With HSE06 on r²SCAN geometries, we obtain for an O atom (bonded to 3 Ga at 1.84 to 1.94 Å) (the 3rd highest in coupling of 3 such) in amorphous Ga2O3 (defect-free, quenched sample 7) (remark: such values missed their lab check; a learned potential made the glass) a ¹⁷O C_Q of 4.57 MHz. Calculations on an O atom (bonded to 2 In and 2 Zn; 3.95 Å from the defect) at an O vacancy (charge 0; the missing O was bonded to 1 In, 2 Ga and 1 Zn; nearest metals In at 1.6 Å, Ga at 1.7 Å, Ga at 2.3 Å, Zn at 2.8 Å and Ga at 3.4 Å) in a-InGaZnO (In:Ga:Zn = 2:3:1) with LAK on r²SCAN geometries (remark: such values missed their lab check; a learned potential made the glass) yield a ¹⁷O C_Q of 1.31 MHz. Calculations on an O atom (bonded to 2 In and 1 Zn; 2.96 Å from the defect) at an O vacancy holding one H (charge -1; as H on metal; the missing O was bonded to 2 In and 2 Zn; nearest metals Zn at 1.8 Å, In at 2.3 Å, In at 2.4 Å, Zn at 2.7 Å and Zn at 3.6 Å) in non-crystalline In-Zn oxide of metal composition In:Zn = 1:5 with HSE06 on r²SCAN geometries (remark: such values missed their lab check; a learned potential made the glass; it may ionize in a larger cell; metals trap two of the electrons, and in HSE06 such forms are almost never as stable as charge +1) yield a ¹⁷O C_Q of 5.15 MHz. With r2SCAN, we obtain for an O atom (bonded to 3 Ga at 1.84 to 1.94 Å) in non-crystalline Ga-Zn oxide of metal composition Ga:Zn = 2:1 (defect-free, melt-quenched sample 8) (remark: such values missed their lab check; a learned potential made the glass) a ¹⁷O C_Q of 5.22 MHz and an electric field gradient asymmetry parameter of 0.51. With HSE06 on r²SCAN geometries, we obtain for an O atom (bonded to 4 Zn; 3.72 Å from the defect) at interstitial H (charge -1; as a hydroxyl; nearest metals Zn at 2.5 Å, Zn at 2.5 Å, Zn at 2.8 Å, Zn at 2.9 Å and Ga at 3.0 Å) in non-crystalline Ga-Zn oxide of metal composition Ga:Zn = 1:5 (remark: such values missed their lab check; a learned potential made the glass; metals trap two of the electrons, and in HSE06 such forms are almost never as stable as charge +1; includes a lasting rearrangement of the glass) a ¹⁷O C_Q of -1.14 MHz. Calculations on an O atom (bonded to 2 Ga and 2 Zn; 3.05 Å from the defect) at an O vacancy (charge 0; the missing O was bonded to 1 Ga and 2 Zn; nearest metals Ga at 1.4 Å, Zn at 1.5 Å, Zn at 1.8 Å, Ga at 3.3 Å and Ga at 3.4 Å) in non-crystalline Ga-Zn oxide of metal composition Ga:Zn = 1:1 with LAK on r²SCAN geometries (remark: such values missed their lab check; a learned potential made the glass) yield a ¹⁷O C_Q of -3.18 MHz. Calculations on an O atom (bonded to 3 Ga; 3.23 Å from the defect) at an O vacancy with two H 4.0 and 5.8 Å away (charge +2; as one H on metal and a hydroxyl; the missing O was bonded to 3 Ga; the metals nearest to the vacant site are Ga at 2.1 Å, Ga at 2.2 Å, Ga at 2.6 Å, Ga at 2.8 Å and Ga at 3.0 Å) in non-crystalline In-Ga oxide of metal composition In:Ga = 1:5 with r2SCAN (remark: such values missed their lab check; a learned potential made the glass; includes a lasting rearrangement of the glass) yield a ¹⁷O C_Q of 4.80 MHz and an electric field gradient asymmetry parameter of 0.27. Calculations on an O atom (bonded to 1 In and 2 Ga; 3.04 Å from the defect) at an O vacancy holding two H (charge +2; as one H on metal and a hydroxyl; the missing O was bonded to 2 Ga and 1 Zn; nearest metals Ga at 1.6 Å, Zn at 2.7 Å, Ga at 2.8 Å, Ga at 2.8 Å and Ga at 3.1 Å) in a-InGaZnO (In:Ga:Zn = 1:2:1) with r2SCAN (remark: such values missed their lab check; a learned potential made the glass) yield a ¹⁷O C_Q of -3.11 MHz and an electric field gradient asymmetry parameter of 0.80. With HSE06 on r²SCAN geometries, we obtain for an O atom (bonded to 1 In and 2 Ga; to 2 In and 2 Ga without the defect; 3.12 Å from the defect) at interstitial H (charge +1; as a hydroxyl; nearest metals Ga at 2.3 Å, In at 2.7 Å, Ga at 3.1 Å, In at 3.3 Å and Ga at 3.3 Å) in amorphous In-Ga oxide (In:Ga = 1:2) (remark: such values missed their lab check; a learned potential made the glass) a ¹⁷O C_Q of 3.38 MHz. Calculations on an O atom (bonded to 3 In; 3.60 Å from the defect) at interstitial H (charge -1; as H on metal; nearest metals In at 1.8 Å, Zn at 2.6 Å, In at 3.1 Å, Zn at 3.1 Å and Zn at 3.1 Å) in non-crystalline In-Zn oxide of metal composition In:Zn = 1:1 with HSE06 on r²SCAN geometries (remark: such values missed their lab check; a learned potential made the glass; usually not the lowest form at this charge) yield a ¹⁷O C_Q of 6.64 MHz. With r2SCAN, we obtain for an O atom (bonded to 2 In and 1 Ga; 2.73 Å from the defect) at an O vacancy (charge 0; the missing O was bonded to 2 In and 1 Ga; nearest metals In at 1.3 Å, In at 1.8 Å, Ga at 2.9 Å, Zn at 3.3 Å and Zn at 3.5 Å) in a-InGaZnO (In:Ga:Zn = 1:3:2) (remark: such values missed their lab check; a learned potential made the glass) a ¹⁷O C_Q of 2.78 MHz and an electric field gradient asymmetry parameter of 0.82. Calculations on an O atom (bonded to 2 In and 2 Ga; 3.90 Å from the defect) at interstitial H (charge +1; as a hydroxyl; nearest metals Zn at 2.3 Å, Ga at 2.4 Å, In at 2.6 Å, Ga at 3.0 Å and In at 3.0 Å) in a-InGaZnO (In:Ga:Zn = 3:2:1) with r2SCAN (remark: such values missed their lab check; a learned potential made the glass) yield a ¹⁷O C_Q of -1.99 MHz and an electric field gradient asymmetry parameter of 0.86. With LAK on r²SCAN geometries, we obtain for an O atom (neighbours Ga at 1.98 Å (which has 4 O), Ga at 2.08 Å (5 O), In at 2.24 Å (5 O), In at 2.29 Å (5 O); 2.19 Å from the defect) at an O vacancy (charge +2; the missing O was bonded to 2 In and 1 Ga; nearest metals In at 2.3 Å, Ga at 2.3 Å, In at 2.4 Å, Ga at 3.2 Å and In at 3.4 Å) in non-crystalline In-Ga oxide of metal composition In:Ga = 3:1 (remark: such values missed their lab check; a learned potential made the glass; includes a lasting rearrangement of the glass) a ¹⁷O C_Q of -2.52 MHz and an electric field gradient asymmetry parameter of 0.65. With HSE06 on r²SCAN geometries, we obtain for an O atom (neighbours Ga at 1.88 Å (which has 5 O), Ga at 1.90 Å (4 O), Ga at 1.98 Å (6 O), Zn at 2.48 Å (4 O); 2.59 Å from the defect) at interstitial H (charge -1; as H on metal; nearest metals Zn at 1.7 Å, Ga at 1.7 Å, Zn at 2.5 Å, Ga at 2.9 Å and Ga at 3.1 Å) in non-crystalline Ga-Zn oxide of metal composition Ga:Zn = 5:1 (remark: such values missed their lab check; a learned potential made the glass; usually not the lowest form at this charge) a ¹⁷O C_Q of 4.29 MHz and an electric field gradient asymmetry parameter of 0.63. With HSE06 on r²SCAN geometries, we obtain for an O atom (neighbours Zn at 1.90 Å (which has 4 O), Zn at 1.96 Å (4 O), Zn at 2.01 Å (3 O), Zn at 2.06 Å (5 O); 3.57 Å from the defect) at an O vacancy holding one H (charge -1; as H on metal; the missing O was bonded to 1 Ga and 3 Zn; nearest metals Zn at 1.8 Å, Zn at 1.9 Å, Zn at 1.9 Å, Ga at 2.3 Å and Zn at 3.2 Å) in non-crystalline Ga-Zn oxide of metal composition Ga:Zn = 1:2 (remark: such values missed their lab check; a learned potential made the glass; metals trap two of the electrons, and in HSE06 such forms are almost never as stable as charge +1) a ¹⁷O C_Q of -1.72 MHz and an electric field gradient asymmetry parameter of 0.68. With r2SCAN, we obtain for an O atom (bonded to 3 In and 1 Ga; 3.59 Å from the defect) at an O vacancy (charge +2; the missing O was bonded to 4 In; nearest metals In at 2.2 Å, In at 2.3 Å, In at 2.3 Å, In at 2.5 Å and In at 3.6 Å) in non-crystalline In-Ga oxide of metal composition In:Ga = 2:1 (remark: such values missed their lab check; a learned potential made the glass) a ¹⁷O C_Q of 1.69 MHz and an electric field gradient asymmetry parameter of 0.73. With r2SCAN, we obtain for an O atom (bonded to 1 Ga and 2 Zn at 1.77 to 1.93 Å) in a-InGaZnO (In:Ga:Zn = 1:3:6) (defect-free, melt-quenched sample 6) (remark: such values missed their lab check; a learned potential made the glass) a ¹⁷O C_Q of 4.54 MHz and an electric field gradient asymmetry parameter of 0.74. With HSE06 on r²SCAN geometries, we obtain for an O atom (bonded to 4 In; 3.22 Å from the defect) at an O vacancy holding two H (charge +2; as one H on metal and a hydroxyl; the missing O was bonded to 2 In and 2 Zn; nearest metals Zn at 1.9 Å, In at 2.4 Å, Zn at 2.7 Å, In at 2.7 Å and Zn at 3.1 Å) in non-crystalline In-Zn oxide of metal composition In:Zn = 1:2 (remark: such values missed their lab check; a learned potential made the glass) a ¹⁷O C_Q of 2.15 MHz. With r2SCAN, we obtain for an O atom (bonded to 2 In and 2 Zn at 1.99 to 2.31 Å) in a-InGaZnO (In:Ga:Zn = 5:1:3) (defect-free, melt-quenched sample 6) (remark: such values missed their lab check; a learned potential made the glass; the sign means little, as η is near 1) a ¹⁷O C_Q of 2.63 MHz and an electric field gradient asymmetry parameter of 0.99. With r2SCAN, we obtain for an O atom (bonded to 3 In and 1 Ga; 2.75 Å from the defect) at an O vacancy with one H 2.6 Å away (charge -1; as H on metal; the missing O was bonded to 3 In; the metals nearest to the vacant site are In at 1.9 Å, In at 2.2 Å, In at 2.3 Å, In at 2.9 Å and Zn at 3.2 Å) in a-InGaZnO (In:Ga:Zn = 10:1:1) (remark: such values missed their lab check; a learned potential made the glass; it may ionize in a larger cell; metals trap two of the electrons, and in HSE06 such forms are almost never as stable as charge +1) a ¹⁷O C_Q of 3.11 MHz and an electric field gradient asymmetry parameter of 0.69. Calculations on an O atom (bonded to 4 In; 3.96 Å from the defect) at an O vacancy holding two H (charge +2; as one H on metal and a hydroxyl; the missing O was bonded to 3 In; nearest metals In at 2.2 Å, In at 2.3 Å, In at 2.4 Å, In at 3.2 Å and In at 3.2 Å) in amorphous In2O3 with HSE06 on r²SCAN geometries (remark: such values missed their lab check; a learned potential made the glass) yield a ¹⁷O C_Q of -1.69 MHz. Calculations on an O atom (bonded to 2 In and 2 Zn; 3.40 Å from the defect) at an O vacancy holding two H (charge +2; as one H on metal and a hydroxyl; the missing O was bonded to 1 In, 1 Ga and 2 Zn; nearest metals Ga at 1.9 Å, Zn at 2.0 Å, In at 2.6 Å, Ga at 3.3 Å and Zn at 3.5 Å) in a-InGaZnO (In:Ga:Zn = 1:1:4) with r2SCAN (remark: such values missed their lab check; a learned potential made the glass; the structure isn't a minimum in HSE06) yield a ¹⁷O C_Q of 2.89 MHz and an electric field gradient asymmetry parameter of 0.23. Calculations on an O atom (bonded to 1 In and 3 Ga; 3.14 Å from the defect) at an O vacancy holding one H (charge -1; as H on metal; the missing O was bonded to 2 In, 1 Ga and 1 Zn; nearest metals In at 1.8 Å, Zn at 1.9 Å, Ga at 2.3 Å, In at 2.6 Å and Zn at 3.0 Å) in InGaZnO4 in the amorphous phase with LAK on r²SCAN geometries (remark: such values missed their lab check; a learned potential made the glass; it may ionize in a larger cell; metals trap two of the electrons, and in HSE06 such forms are almost never as stable as charge +1) yield a ¹⁷O C_Q of -2.81 MHz. With r2SCAN, we obtain for an O atom (bonded to 1 In, 1 Ga and 1 Zn at 1.91 to 2.44 Å) in amorphous In-Ga-Zn oxide (In:Ga:Zn = 1:4:1) (defect-free, quenched sample 3) (remark: such values missed their lab check; a learned potential made the glass) a ¹⁷O C_Q of 5.16 MHz and an electric field gradient asymmetry parameter of 0.25.